DFT results

r²SCAN predicts that C dangling bond with three C back-bonds near the SiO2-on-diamond(111) interface (0.9 Å into the diamond from interface 1, Fermi level at the VBM of diamond, against H2 molecules) (remark: one site in one model; not checked against measurements) has a formation energy from the H-passivated site (charge +1) of 2.50 eV, a formation energy from the H-passivated site (charge 0) of 2.11 eV and a formation energy from the H-passivated site (charge -1) of 4.79 eV.